DFT results

Formula  Space group  lab value  Method  Theoretical band gap [eV]
Lu2SnO  Cmcm  -  HSEsol  0.0
Ba2LaBiO6  P21/c  Ba2LaBiO6 (monoclinic double perovskite, C2/m): optical gap 1.77 eV (powder, diffuse reflectance)  r2SCAN  2.6